Simulation summary

The removal of one surface atom as ZrBr4(g) on initially bare monoclinic ZrO2 (-111) surface at a HBr coverage of 6.8 nm⁻² (in-plane supercell area: 1.33 nm2) was studied in HSE06//r²SCAN+rVV10 (remark: not checked against measurements; a rebuilt layer, which a real surface needn't reach; an upper bound), where its minimum removal energy over the sites sampled, any ligands coming from the surface equals 2.90 eV.
Within HSE06//r²SCAN+rVV10, the removal of one surface atom as SiF3(g) on initially bare Si0.5Ge0.5(100), with buckled dimers (p(2×2)), after adsorbing 13.1 F per nm² (in-plane supercell area: 1.23 nm2) (remark: not checked against measurements; a rebuilt layer, which a real surface needn't reach; an upper bound; one random arrangement of the alloy) is found to have a minimum removal energy over the sites sampled, any ligands coming from the surface of 2.58 eV.
The removal of one surface atom as SiF2(g) on Si(111):H with one H on every top-layer Si atom, after uptake of 1.7 HF per nm² (in-plane supercell area: 1.15 nm2) was studied in HSE06//r²SCAN+rVV10 (remark: not checked against measurements; a rebuilt layer, which a real surface needn't reach; an upper bound), where its minimum removal energy over the sites sampled, any ligands coming from the surface equals 1.52 eV.
The removal of one surface atom as Al(g) on initially bare Al(110), after adsorbing 6.7 O per nm² (0.90 nm² cell) was studied in RPBE//r²SCAN+rVV10 (remark: not checked against measurements; a rebuilt layer, which a real surface needn't reach; an upper bound), where its minimum removal energy over the sites sampled, any ligands coming from the surface equals 4.04 eV.
The removal of one surface atom as Ru(g) on RuAl(110) surface carrying 8.0 adsorbed nitrogen atoms per nm², with no adsorbates beforehand (in-plane supercell area: 1.00 nm2) was studied in r²SCAN+rVV10 (remark: not checked against measurements; an upper bound; r2SCAN+rVV10's magnetism here may be an artefact; this coverage is unstable against its neighbours, or a lower structure was missed), where its minimum removal energy over the sites sampled, any ligands coming from the surface equals 7.62 eV.
The removal of one surface atom as TiF4(g) on initially bare TiN(100) with 2.8 N per nm² removed and 3 F put in place of each (in-plane supercell area: 0.71 nm2) was studied in rev-vdW-DF2//r²SCAN+rVV10 (remark: not checked against measurements; a rebuilt layer, which a real surface needn't reach; an upper bound), where its minimum removal energy over the sites sampled, any ligands coming from the surface equals 3.08 eV.
Within r²SCAN+rVV10, the removal of one surface atom as Cu(g) on Cu(110) slab, initially bare, with H surface coverage of 5.6 atoms per square nanometre (in-plane supercell area: 0.72 nm2) (remark: not checked against measurements; an upper bound) is found to have a minimum removal energy over the sites sampled, any ligands coming from the surface of 4.49 eV.
The removal of one surface atom as InF3(g) on pristine InP(110) after adsorption of 8.2 HF/nm² (in-plane supercell area: 1.47 nm2) was studied in r²SCAN+rVV10 (remark: not checked against measurements; a rebuilt layer, which a real surface needn't reach; an upper bound), where its minimum removal energy over the sites sampled, any ligands coming from the surface equals 3.99 eV.